Simulation summary

Q: What does HISS give for an H interstitial near the Al₂O₃/In₀.₅Ga₀.₅As(110) interface (0.1 Å into the In0.5Ga0.5As from interface 2, the lower (110) face of In0.5Ga0.5As against Al2O3, bonded to 1 As at charge +1, bonded to 1 Ga at charge -1) (remark: one site in one model; its depth differs with its charge; the same calculation in HSE06 missed its lab check)?
A: The transition level above valence band of In0.5Ga0.5As (+1/-1) is 0.80 eV.